Sc3Ta2NbC6 [C2/m]
functional: r²SCAN
energy of formation: -0.8 eV per atom

NiPd2Sb4 [C2/m]
functional: r²SCAN
elastic constant (C46): 15.7 GPa

FeScF6 [R-3]
functional: HSE
computed least direct gap: 5.61 eV

AgV2Br8 [C2/m]
functional: r2SCAN+U+rVV10
magnetisation: 0.10 T
spin polarisation at Fermi level: 100 %

CoV2O6·4H2O [C2/c]
functional: r2SCAN+U
net moment: 0.1 μB per atom

Sr2Au4ZnGa3 [P-4m2]
functional: r²SCAN
electrons per atom (filled shells, Ga 4p): 2.7
band centre from the Fermi level (filled shells, Ga 4p): -2.92 eV

FePd3Sb8 [R-3]
functional: r²SCAN
largest spin moment within a sphere: 2.39 μB

Sc6SiTe2 [Pnma]
functional: r²SCAN
electrons per atom (filled shells, Sc 3d): 1.9
band centre from the Fermi level (filled shells, Sc 3d): -1.43 eV
electrons per atom (filled shells, Si 3p): 3.5
band centre from the Fermi level (filled shells, Si 3p): -2.45 eV
electrons per atom (filled shells, Te 5s): 1.7
band centre from the Fermi level (filled shells, Te 5s): -12.56 eV

Rb4Y3InO8 [R-3m]
functional: r²SCAN
nearest neighbours (In–O): 2.28 Å
nearest neighbours (Y–O): 2.29 Å
nearest neighbours (Rb–O): 2.88 Å

Am6HfO12 [R-3]
functional: r²SCAN
computed band gap with spin-orbit coupling: 0.00 eV

defect chalcopyrite HgIn2Te4
functional: r2SCAN+rVV10
mean Bader charge (Hg): 0.14 e
mean Bader charge (In): 0.80 e
mean Bader charge (Te): -0.44 e

C16H16N2O [P-1]
functional: HSE
computed least direct gap: 3.08 eV
computed band gap with spin-orbit coupling: 2.99 eV